Calculated properties

## chalcopyrite CdGeAs$_{2}$ in #122
LDA results
lowest optical phonon at the zone centre (negative if imaginary): 44.33 cm⁻¹

## Zr$_{3}$Ge$_{3}$N$_{8}$ in #166
HSE06@PBE results
theoretical band gap: 2.40 eV

## tin silicide (Sn$_{3}$Si$_{5}$) in #8, uniaxial strain ε = -3.6% along [100]
PET-OMat-S (machine-learned potential) results
volume: 25.0 Å³/atom

## Ta2Ag in P-3m1
MACE-MPA-0 (machine-learned potential) results
bulk modulus: 128 GPa